Computed values

Compound	System	Method	Remark	Infrared intensity (per cell, field normal to the surface) [km/mol]
hydroxylated α-cristobalite SiO2(101) (single silanols, 4.9 OH/nm²)	band of the symmetric C-H stretch of CH3 bonded to O (3 modes per cell) at the reacting site after the step Hf-O-H* + Ti(OMe)4 → Hf-O-Ti(OMe)3* + MeOH (earlier: HfCl4 binds at O-H and loses Cl as HCl, then H2O replaces the grafted group's Cl with OH, releasing HCl (three times)), A_cell = 1.6 nm²	rev-vdW-DF2	not checked against measurements; the product may have lower forms	63
clean Si(001)-2×1	band of the antisymmetric stretch of H bonded to Ge and Si (one mode per cell) at the reacting site after the step Ge2H6(g) → Ge2H5* + H* (at the two atoms of one dimer (bare Ge and bare Ge)), 2.4 nm² cell	rev-vdW-DF2	not checked against measurements; the product may have lower forms	120